Calculated properties

the reaction CNH* → NH* + C* on Co/Si-terminated CoSi(100) / rev-vdW-DF2 (remark: not checked against measurements; the surface itself rearranges) / ΔE of reaction with adsorbates at infinite separation 0.76 eV